RPA+ on r2SCAN's orbitals gives Mn(i) migration in zincblende AsB (q = 0, unpaired electrons: 3) (remark: this method missed its lab check) a migration barrier (in all three dimensions) of 1.82 eV.
r2SCAN predicts that Ag migration by the interstitial mechanism in Ga2O3 [C2/m] (β-phase, charge +1) has a migration barrier (along [0 1 0]) of 0.10 eV, a upper bound on the migration barrier (within the (2 0 -1) plane) of 1.74 eV and a upper bound on the migration barrier (in all three dimensions) of 2.31 eV.